DFT-PBEsol predicts that MAX-phase V2GaC has a density of states within about 0.4 eV of the Fermi level of 0.560 states/eV per atom. DFT-HSE06 predicts that Y5Ge6 [Cmmm, No. 65] has a density of states within about 0.4 eV of the Fermi level of 0.355 states/eV per atom. DFT-PBEsol gives a neutral vacancy on the Se sublattice in Y8PtSe3S4 [R-3m, No. 166] (32-atom cell, from the pure elements) a defect formation energy of 3.91 eV. DFT-PBEsol gives a (001)-oriented slab of MoIr2 (about 11 Å thick ({0001} on the underlying hexagonal axes), with Ni for the outermost Ir) a theoretical band gap of 0.00 eV.